Compound & Space group & System & Functional & min. optical phonon freq. at Γ (imag. as negative) [cm^-1] \\
\hline
CoTiSi & P4/nmm, #129 & - & HSE06 & 177.0 \\
Cu$_2$LuLaO$_2$Se$_2$ & P4mm, #99 & -1.6% uniaxial strain along [100] & PBEsol & 54.86 \\